{"compound": "Zr₃Si", "space_group": "P4₂/n", "system": "dilute Sb impurity", "method": "r2SCAN", "solution energy of Sb on the Si site [eV]": -2.30, "solution energy of Sb on the Si site at saturation [eV]": 0.13, "misfit volume of substitutional antimony on the silicon sublattice [Å3]": 10.3, "Sb–vacancy binding energy for Sb on the Si site [eV]": -0.02}